Computed values

crystal & space group & case & theory & remark & result \\
\hline
ceria (CeO2) & Fm-3m & Sb on Ce's site, with the pure elements as reservoirs & DFT-HSE06 & a hybrid suits this metal reservoir poorly; not checked against measurements & formation energy with Fermi level in mid gap 7.53 eV; most stable charge with Fermi level in mid gap 1 e; formation energy with Fermi level at valence band top (charge +1) 5.71 eV \\
zinc-blende indium monophosphide & - & F substitutional on P, using elemental reference phases for the atomic chemical potentials & rev-vdW-DF2 with HSE06 band edges & not checked against measurements & formation energy with Fermi level in mid gap -1.83 eV; most stable charge with Fermi level in mid gap 0.00 e \\
zinc-blende gallium monophosphide & - & Co at an interstitial site, using elemental reference phases for the atomic chemical potentials & rev-vdW-DF2 with HSE06 band edges & a lower state may be missing; not checked against measurements & formation energy with Fermi level in mid gap 2.30 eV; most stable charge with Fermi level in mid gap 0.00 e \\
trigonal tellurium & - & substitutional N atom, using elemental reference phases for the atomic chemical potentials & DFT-HSE06 & an unsure finite-size correction; not checked against measurements & formation energy with Fermi level in mid gap 2.97 eV; most stable charge with Fermi level in mid gap -1 e; formation energy with Fermi level at valence band top (charge 0) 3.23 eV; formation energy with Fermi level at valence band top (charge -1) 3.33 eV \\